DFT results

Compound, Case, Theory, Remark, Thermochemical threshold energy at 0 K [eV]
the gas-phase dissociative electron attachment e⁻ + Si(OH)(OEt)3 → Si(OH)(OEt)2 + OEt⁻, -, ωB97M-V//ωB97X-D3(BJ), not checked against measurements, 3.80
the gas-phase dissociative electron attachment e⁻ + SbH2Me → SbHMe⁻ + H, -, B2GP-PLYP-D3(BJ)//ωB97X-D3(BJ), not checked against measurements, 1.71
gas-phase dissociative ionization e⁻ + SnMeI → SnMe + I⁺ + 2 e⁻, -, CCSD(T)//ωB97X-D3(BJ), not checked against measurements, 13.00
gas-phase dissociative electron attachment e⁻ + WO2(OiPr)2 → WO2(OiPr)⁻ + OiPr, -, B2GP-PLYP-D3(BJ)//ωB97X-D3(BJ), not checked against measurements, 3.00
electron-impact ion-pair formation from gas-phase GaCl2Br giving GaClBr⁺ and Cl⁻, -, PBE0-D3(BJ)//ωB97X-D3(BJ), not checked against measurements, 8.50
gas-phase ion-pair formation e⁻ + AlCpCl → AlCp⁺ + Cl⁻ + e⁻, -, r²SCAN-D4//ωB97X-D3(BJ), not checked against measurements, 6.84
electron-impact ion-pair formation from gas-phase ZrClBr2 giving ZrClBr⁺ and Br⁻, -, B2GP-PLYP-D3(BJ)//ωB97X-D3(BJ), not checked against measurements, 8.59
gas-phase dissociative electron attachment e⁻ + ZrCl2(NEtMe) → ZrCl2⁻ + NEtMe, -, ωB97M-V//ωB97X-D3(BJ), not checked against measurements, 2.52
the gas-phase dissociative electron attachment e⁻ + YCl2I → YClI + Cl⁻, -, CCSD(T)//ωB97X-D3(BJ), not checked against measurements, 1.80
the gas-phase dissociative electron attachment e⁻ + CHBrI2 → CHBrI⁻ + I, -, PBE0-D3(BJ)//ωB97X-D3(BJ), not checked against measurements, 0.20
the gas-phase dissociative ionization e⁻ + TaCl3(OH) → TaCl2(OH) + Cl⁺ + 2 e⁻, -, B2GP-PLYP-D3(BJ)//ωB97X-D3(BJ), not checked against measurements; a ground state's spin is unsure, 17.20
gas-phase ion-pair formation e⁻ + Co(CO)(NO)(SMe2) → Co(NO)(SMe2)⁻ + CO⁺ + e⁻, -, ωB97M-V//ωB97X-D3(BJ), not checked against measurements; spin-contaminated, 15.45
gas-phase ion-pair formation e⁻ + SbH2(tBu) → SbH(tBu)⁺ (rearranged) + H⁻ + e⁻, -, CCSD(T)//ωB97X-D3(BJ), not checked against measurements, 9.66
gas-phase dissociative ionization e⁻ + InHEt → InEt⁺ + H + 2 e⁻, -, r²SCAN-D4//ωB97X-D3(BJ), not checked against measurements, 8.35
"dissociative electron ionisation of an isolated WI molecule into W⁺, neutral I and 2 outgoing electrons", -, ωB97M-V//ωB97X-D3(BJ), "not checked against measurements; includes a large, rough spin-orbit shift", 10.44
electron-impact ion-pair formation from gas-phase GaH3(PH3) giving GaH2(PH3)⁺ and H⁻, -, CCSD(T)//ωB97X-D3(BJ), not checked against measurements, 8.65
gas-phase dissociative ionization e⁻ + NsBu2 → CH3CH2CHNCH(CH3)CH2CH3 + CH3⁺ + 2 e⁻, parent molecule: di-sec-butylaminyl radical, PBE0-D3(BJ)//ωB97X-D3(BJ), not checked against measurements, 10.91
dissociative electron attachment to gas-phase NiCl2(AsH3) producing NiCl2⁻ and AsH3, -, ωB97M-V//ωB97X-D3(BJ), not checked against measurements, -2.35
electron-impact ion-pair formation from gas-phase Ta(SiH3)Cl4 giving Ta(SiH3)Cl3⁺ and Cl⁻, -, B2GP-PLYP-D3(BJ)//ωB97X-D3(BJ), not checked against measurements, 7.48
dissociative electron capture by MoOCl(OH) in the gas phase giving MoOCl + OH⁻, -, r²SCAN-D4//ωB97X-D3(BJ), not checked against measurements, 2.91
the gas-phase dissociative electron attachment e⁻ + C5Me5 → C10H14 (SMILES C=C1C(C)=C(C)C(C)=C1C) + H⁻, parent molecule: pentamethylcyclopentadienyl radical, r²SCAN-D4//ωB97X-D3(BJ), not checked against measurements, 1.64
the gas-phase dissociative electron attachment e⁻ + NiCl2(cod) → NiCl(cod)⁻ (rearranged) + Cl, "cod: 1,5-cyclooctadiene", PBE0-D3(BJ)//ωB97X-D3(BJ), not checked against measurements; the double hybrid and the other functionals disagree, 2.11
the gas-phase dissociative electron attachment e⁻ + Rh(iPr-amd)(CO) → Rh(iPr-amd)⁻ + CO, "iPr-amd: N,N'-diisopropylacetamidinato", r²SCAN-D4//ωB97X-D3(BJ), not checked against measurements; a ground state's spin is unsure, 2.28
the gas-phase dissociative electron attachment e⁻ + InH3(py) → InH2(py) + H⁻, py: pyridine, CCSD(T)//ωB97X-D3(BJ), not checked against measurements, 2.43